Calculated properties

Within PET-OMat-S (machine-learned potential), cuprostibite (Cu2Sb) is found to have a formation energy from the elements of 0.0 eV/atom. Measurements on it find a formation enthalpy of -2.75 kcal/mol.

Within PBE+D3(BJ), MoSe2Te2W (space group P3m1) is found to have a formation energy from the elements of -0.4 eV/atom.

Cl2CuF2Sc (space group P4mm) was studied in RPBE (remark: doubtful: it includes the strain energy of another functional's geometry), where its formation energy from the elements equals -2.0 eV/atom.

Within PBE, Al5BN6 (space group R3) is found to have a formation energy from the elements of -1.2 eV/atom.

O6Pb2RuSn (space group Pmm2) was studied in PBE, where its formation energy from the elements equals -1.1 eV/atom.

FGaHfN2 (space group P-6m2) was studied in PET-MAD-S 1.6 (machine-learned potential), where its formation energy from the elements equals -1.4 eV/atom.

Within PET-OMAD-S (machine-learned potential), PdSi (space group F-43m) is found to have a formation energy from the elements of 0.0 eV/atom. Measurements on PdSi (Pnma) find a formation enthalpy of -57.7 kJ/mol (298 K).

MoN6Ti3V2 (space group Pmm2) was studied in MACE-MPA-0 (machine-learned potential), where its formation energy from the elements equals -1.3 eV/atom.

Fe4Se3Te (space group Pmm2) was studied in AM05 (remark: doubtful: it includes the strain energy of another functional's geometry), where its formation energy from the elements equals 0.0 eV/atom.

Within PBE, SmCo4Sb12 (space group Im-3) is found to have a formation energy from the elements of -0.2 eV/atom.

Within r²SCAN, Fe4LuP12 (space group Im-3) (remark: doubtful: it includes the strain energy of another functional's geometry) is found to have a formation energy from the elements of -0.5 eV/atom.

Within r²SCAN, Hg2MgSeTe2 (space group Imm2) (remark: doubtful: it includes the strain energy of another functional's geometry) is found to have a formation energy from the elements of -0.5 eV/atom.

GeSiSn (space group Cm) was studied in SevenNet-0 (machine-learned potential), where its formation energy from the elements equals 0.1 eV/atom.

Within PBE+U, Fe4B6O15 (space group R3) is found to have a formation energy from the elements of -2.4 eV/atom.

Within LDA, Ag2Cu7In2Ni (space group Pmm2) is found to have a formation energy from the elements of 0.1 eV/atom.

Within PBE, Ir2GeSi (space group P4/mmm) (remark: doubtful: it includes the strain energy of another functional's geometry) is found to have a formation energy from the elements of -0.2 eV/atom.

Within LDA, GaO3Sc (space group R32) (remark: doubtful: it includes the strain energy of another functional's geometry) is found to have a formation energy from the elements of -3.0 eV/atom.

Within r²SCAN, Be4TeO7 (space group F-43m) is found to have a formation energy from the elements of -2.4 eV/atom.

GeSSe (space group P3m1) was studied in RPBE+D3, where its formation energy from the elements equals -0.2 eV/atom.

Ta6WB7 (space group C2/m) was studied in PBEsol, where its formation energy from the elements equals -0.6 eV/atom.

Within rVV10, Ti2P2As3I3 (space group Cm) (remark: doubtful: it includes the strain energy of another functional's geometry) is found to have a formation energy from the elements of -0.4 eV/atom.

Within optB88-vdW, CSi (space group P3m1) is found to have a formation energy from the elements of 0.5 eV/atom. In experiments on CSi (cubic, beta, F-43m), the formation enthalpy is -65.3 kJ/mol (298.15 K).

Ce2Pt2CdPb (space group Cm) was studied in MACE-MPA-0 (machine-learned potential), where its formation energy from the elements equals -0.7 eV/atom.

AsCs2SeY (space group P-6m2) was studied in PBEsol, where its formation energy from the elements equals -0.7 eV/atom.